orthorhombic tridymite (O₂Si) [C222₁, No. 20] was studied in v2-sregTM (remark: doubtful), where its hole conductivity effective mass (directional harmonic mean) equals 2.210 mₑ.

Within rVV10, triclinic C₆H₆In₂F₂O₄ [P1̄, No. 2] (remark: doubtful) is found to have a hole conductivity effective mass (directional harmonic mean) of 3.259 mₑ.